DFT results

Q: What does r²SCAN+rVV10 give for LiUPuSe4 (space group Imma)?
A: The mean atoms-in-molecules (AIM) charge on Li is 0.90 e, the mean atoms-in-molecules (AIM) charge on U is 1.98 e, the mean atoms-in-molecules (AIM) charge on Pu is 1.74 e and the mean atoms-in-molecules (AIM) charge on Se is -1.16 e.

Q: What does r2SCAN meta-GGA give for Pd6VTa (space group P4/mmm, tetragonal)?
A: The mean atoms-in-molecules (AIM) charge on Ta is 1.62 e, the mean atoms-in-molecules (AIM) charge on V is 1.20 e and the mean atoms-in-molecules (AIM) charge on Pd is -0.47 e.

Task: estimate the r2SCAN meta-GGA result for Pt9Pd2Co (space group P4/mmm, tetragonal).
Answer: mean atoms-in-molecules (AIM) charge on Co 0.80 e, mean atoms-in-molecules (AIM) charge on Pd 0.18 e and mean atoms-in-molecules (AIM) charge on Pt -0.13 e

Q: What does r²SCAN+rVV10 give for UCe3Rb3Se8 (space group R-3m, rhombohedral)?
A: The mean atoms-in-molecules (AIM) charge on Rb is 0.80 e, the mean atoms-in-molecules (AIM) charge on Ce is 1.82 e, the mean atoms-in-molecules (AIM) charge on U is 2.00 e and the mean atoms-in-molecules (AIM) charge on Se is -1.23 e.

Task: estimate the r²SCAN+rVV10 result for NpScRb2S4 (space group P2/m, monoclinic).
Answer: mean atoms-in-molecules (AIM) charge on Rb 0.79 e, mean atoms-in-molecules (AIM) charge on Sc 1.89 e, mean atoms-in-molecules (AIM) charge on Np 1.88 e and mean atoms-in-molecules (AIM) charge on S -1.34 e

Task: estimate the r2SCAN meta-GGA result for La3Y2Mg3 (space group Immm).
Answer: mean atoms-in-molecules (AIM) charge on Y 0.21 e

Task: estimate the r2SCAN meta-GGA result for Ce3NbO4S3 (space group Pbam).
Answer: mean atoms-in-molecules (AIM) charge on Ce 2.05 e, mean atoms-in-molecules (AIM) charge on Nb 2.61 e, mean atoms-in-molecules (AIM) charge on O -1.24 e and mean atoms-in-molecules (AIM) charge on S -1.27 e

Task: estimate the r2SCAN meta-GGA result for Sc4CoSn (space group C2/c).
Answer: mean atoms-in-molecules (AIM) charge on Sc 1.25 e, mean atoms-in-molecules (AIM) charge on Co -2.58 e and mean atoms-in-molecules (AIM) charge on Sn -2.44 e

Q: What does r²SCAN+rVV10 give for RuRbCs2Cl6 (space group Fm-3m, cubic)?
A: The mean atoms-in-molecules (AIM) charge on Cs is 0.89 e, the mean atoms-in-molecules (AIM) charge on Rb is 0.85 e, the mean atoms-in-molecules (AIM) charge on Ru is 1.24 e and the mean atoms-in-molecules (AIM) charge on Cl is -0.64 e.

Q: What does r²SCAN+rVV10 give for NpMg2Tl3Se6 (space group C2/m, monoclinic)?
A: The mean atoms-in-molecules (AIM) charge on Tl is 0.56 e, the mean atoms-in-molecules (AIM) charge on Mg is 1.68 e, the mean atoms-in-molecules (AIM) charge on Np is 1.87 e and the mean atoms-in-molecules (AIM) charge on Se is -1.15 e.

Q: What does r²SCAN+rVV10 give for C15H9NO3 (space group P21, monoclinic)?
A: The mean atoms-in-molecules (AIM) charge on H is 0.07 e.

Task: estimate the r2SCAN meta-GGA result for ScNi3Al9 (space group R32).
Answer: mean atoms-in-molecules (AIM) charge on Ni -4.25 e and mean atoms-in-molecules (AIM) charge on Al 1.26 e